DFT results

- TiIrRhGa (I-4m2): r2SCAN+SOC (remark: doubtful: it includes the strain energy of another functional's geometry) formation energy per atom -0.91 eV/atom
- CrMo3C2N2 (P3m1): MACE-MPA-0 (machine-learned potential) formation energy per atom -0.20 eV/atom
- Pb3HgTe4 (P4/mmm): vdW-DF-cx formation energy per atom -0.30 eV/atom
- HfMo2O8 (P-3m1): SCAN (remark: doubtful: it includes the strain energy of another functional's geometry) formation energy per atom -2.62 eV/atom
- ScSeF (Pmmn): SevenNet-l3i5+D3(BJ) (machine-learned potential) formation energy per atom -2.58 eV/atom
- WNb2S3Se3 (P3m1): rev-vdW-DF2 formation energy per atom -0.83 eV/atom
- Ti5Co4Al (P4/mmm): r²SCAN formation energy per atom -0.42 eV/atom
- Na3ScCl6 (R-3): GGA-PBEsol formation energy per atom -2.00 eV/atom